Simulation summary

Task: estimate the r2SCAN+rVV10 result for the reaction Si-O + H2 → Si-H + H-O of one molecule with one Si-O bond in amorphous MgSiO3 (at one 1.63 Å bond picked as typical, with the attacked Si bonded to 4 O, and the leaving O to 1 Si and 2 Mg at angles of 117° and 125° to the bond) (remark: a learned potential made the glass; other bonds change too; the highest of 3 saddles; rough, as the saddle's unstable mode wasn't resolved; a higher saddle may lie on the way).
Answer: zero-point correction to the transition-state energy (relative to the free gas and the empty glass) 0.18 eV

Task: estimate the r2SCAN+rVV10 result for the etch step (*Ge)GeF3 + Br(g) → *Ge• + GeBrF3(g) (Br• breaking the last Ge-Ge back bond; once the site has reacted with 2 F2) on Ge(100)-(2×1) surface with every surface dimer terminated by one F per atom (1.28 nm² cell) (remark: its electronic state is in doubt; the saddle covers only a later part of the step; without the halogen atom's spin-orbit coupling).
Answer: zero-point correction to the transition-state energy (relative to the separated reactants) 0.01 eV

Q: What does r2SCAN+rVV10 give for the reaction S-S + CH3OH → S-OCH3 + H-S of one molecule with one S-S bond in glassy GeS$_2$ (at one 2.06 Å bond picked for a low product, with the attacked S bonded to 1 S and 1 Ge, and the leaving S to 1 S and 1 Ge at an angle of 95° to the bond) (remark: a learned potential made the glass; the highest of 2 saddles)?
A: The zero-point correction to the transition-state energy (relative to the free gas and the empty glass) is -0.11 eV.

Q: What does r2SCAN+rVV10 give for the reaction Si-H + NH3 → Si-NH2 + H2 of one molecule with one Si-H bond in H$_{12}$Si$_{108}$ model of a-Si:H with 10% H (at one 1.51 Å bond picked for a low product, with the attacked Si bonded to 1 H and 3 Si, and the leaving H to 1 Si) (remark: a learned potential made the glass; some cells of the glass have a lower form; the highest of 2 saddles)?
A: The zero-point correction to the transition-state energy (relative to the free gas and the empty glass) is -0.07 eV.